{"formula": "near-interface H_i at the Al0.25Ga0.75N(0001)/Al2O3 interface", "case": "5.1 Å from interface 1 into the amorphous Al2O3 layer, Ga-polar Al0.25Ga0.75N(0001) in contact with a-Al2O3, +1 charge state bonded to 1 O, -1 charge state bonded to 2 Al", "xc": "HISS", "remark": "one site in one model; one charge is only metastable; the H stays a proton, with its electrons on the stack's own atoms; the same calculation in HSE06 missed its lab check", "transition level above valence band of Al0.25Ga0.75N (+1/0) [eV]": 5.55}
{"formula": "elementary step AlH2(CH3)* → AlH(CH3)* + H* on D0₂₃-type ZrAl3(110) with Al termination", "xc": "r2SCAN+rVV10//rev-vdW-DF2", "remark": "this method puts whole depositions too far uphill", "reaction energy (each species adsorbed separately) [eV]": 0.20}
{"formula": "H_i close to the Ge(001)–SiO2 boundary", "case": "4.2 Å into the Ge from interface 2, bonded to 2 Ge when charged +1 and to 1 Ge when charged -1, Fermi level set to the Ge valence-band maximum, relative to H2 molecules", "xc": "DFT-r2SCAN", "remark": "one site in one model; not checked against measurements", "formation energy (charge 0) [eV]": 1.32}
{"formula": "gas-phase ligand exchange TiH(CH3)Cp2 + SiH4 → TiH2Cp2 + SiH3CH3", "xc": "ωB97X-D3(BJ)", "activation entropy at 298 K and 1 bar (from separated reactants, singlet path) [J/(mol K)]": -180.3, "zero-point contribution to the activation enthalpy (from separated reactants, singlet path) [kJ/mol]": 16.6}
{"formula": "m-HfO2(001), bare and reconstructed, then with O replaced by 2 F at 2.8 per nm²", "case": "recoil ejection of HfF2 from the surface, 21.6 eV recoil along the outward surface normal applied to HfF2 as a unit, bridging ligands included, 4 Hf-O and 2 F-Hf surface bonds, Hf 1.21 Å beneath the topmost atom, 1.06 nm² supercell, T = 0 K, single MD trajectory, fragment taken as the kicked atoms with any ligands carried along, less any that detached", "xc": "r2SCAN molecular dynamics", "greatest force pulling the departing fragment back [eV/Å]": 6.73, "rise of the departing fragment at the greatest force [Å]": 0.92}
{"formula": "gaseous Ru(CO)5", "case": "name: pentacarbonylruthenium", "xc": "binary-encounter-Bethe (BEB) theory on G0W0 levels//ωB97X-D3(BJ)", "remark": "not checked against measurements", "peak total electron-impact ionization cross section [Å²]": 20.3, "electron energy at the peak of the ionization cross section [eV]": 90}
{"formula": "an O vacancy near the interface of amorphous SiO2 on β-Ga2O3(010)", "case": "5.3 Å into the β-Ga2O3 from interface 1, at a site bonded to 3 Ga", "xc": "DFT-r2SCAN", "remark": "one site in one model; the same calculation in HSE06 missed its lab check", "transition level above valence band of β-Ga2O3 (+2/0) [eV]": 1.98}
{"formula": "hydroxylated hexagonal La2O3(0001), with 10.0 OH per nm²", "case": "band of the bend of OH bonded to three La (the highest in wavenumber of 4 such; one mode per cell) at the reacting site before the step O-H* + HfCl4 → O-HfCl3* + HCl, 1.2 nm² cell", "xc": "r2SCAN+rVV10", "remark": "not checked against measurements; one of several forms of this termination", "infrared intensity (per cell, field normal to the surface) [km/mol]": 3.3}
{"formula": "glassy In2O3", "case": "In atom (bonded to 5 O and 1 H; to 6 O without the defect; 2.08 Å from the defect) at an O vacancy holding one H (charge +1; as H on metal; the missing O was bonded to 4 In; nearest metals In at 2.1 Å, In at 2.1 Å, In at 2.4 Å, In at 2.5 Å and In at 3.5 Å)", "xc": "DFT-r2SCAN", "remark": "such values missed their lab check, which had only other elements; a learned potential made the glass; the sign means little, as η is near 1", "quadrupole coupling C_Q of ¹¹⁵In [MHz]": 157, "field-gradient asymmetry η": 0.97}
{"formula": "amorphous oxide with a metal composition of In:Ga:Zn = 10:1:1", "case": "O atom (bonded to 3 In and 1 Zn; 3.61 Å from the defect) at interstitial H (charge -1; as a hydroxyl; nearest metals In at 2.6 Å, In at 2.6 Å, In at 2.8 Å, In at 2.9 Å and Zn at 2.9 Å)", "xc": "DFT-r2SCAN", "remark": "not checked against measurements; a learned potential made the glass; metals trap two of the electrons, and in HSE06 such forms are almost never as stable as charge +1; includes a lasting rearrangement of the glass; without the cell's charged background, about 0.2 eV higher per unit of positive charge; with the core hole its sign may differ", "initial-state O 1s binding-energy shift (relative to its element's mean in the defect-free film) [eV]": 0.59, "initial-state O 1s binding-energy shift (relative to the same atom without the defect) [eV]": 0.20}
{"formula": "rutile SnO2", "sg": "P42/mnm", "case": "Mg on Sn's site, net spin 3 μB at charge +1 and 2 μB at charge 0", "xc": "HISS + one-dimensional multiphonon theory with HSE06 coupling", "remark": "the same atoms are lower as another defect; the spin is unsure; such values missed their lab check badly, and real capture can be far faster", "direct multiphonon capture cross-section at 300 K (hole capture at charge 0) [cm²]": 8.8e-15}
{"formula": "the product complex of the gas-phase abstraction Mo((CH3)3CN)2Cl2 + CH3 → Mo((CH3)3CN)2Cl + CH3Cl", "case": "doublet", "xc": "PW6B95-D3(BJ)//ωB97X-D3(BJ)", "remark": "not checked against measurements", "enthalpy at 298 K relative to the separated reactants [kJ/mol]": 14.3}